Calculated properties

Compound  Symmetry  Theory  Shear modulus [GPa]  Young's modulus E [GPa]  Poisson's ratio σ  Volumetric mass density [g/cm^3]  Bulk modulus (K) [GPa]  Universal elastic anisotropy index
RuGa2Al6  P-62m  r²SCAN  55.4  140  0.27  4.70  97.5  0.18
Ti2WMoC3  Cm  r²SCAN  161  398  0.23  8.65  243  0.25